Compound & Space group & Functional & Longitudinal speed of sound in a polycrystal [km/s] & Transverse speed of sound in a polycrystal [km/s] & Elastic Debye temperature [K] & experimental value \\
\hline
hexagonal Sc3CoAl3SiGe & P-6 & DFT (PBEsol) & 7.332 & 4.526 & 586.2 & - \\
cubic RhCuAs & F-43m & PET-OMat-S (machine-learned potential) & 4.194 & 1.243 & 168.8 & - \\
rhombohedral TiNb3Ru & R3m & DFT (PBEsol) & 5.546 & 2.498 & 331.4 & - \\
YAg4Al & F-43m & DFT (PBEsol) & 4.443 & 2.269 & 284.4 & - \\
NbPtAl & F-43m & PET-MAD-S 1.6 (machine-learned potential) & 5.139 & 2.625 & 331.2 & - \\
orthorhombic SrPd2Pt2Ag & Imm2 & HISS & 3.860 & 1.887 & 238.6 & - \\
monoclinic NaLiZnSeS & Cm & DFT (r2SCAN) & 4.553 & 2.635 & 323.5 & - \\
MoNb & Fd-3m & DFT (PBEsol) & 5.931 & 2.856 & 377.5 & Nb0.5Mo0.5 (alloy, bcc, Im-3m): Debye temperature = 380 K (calorimetric) \\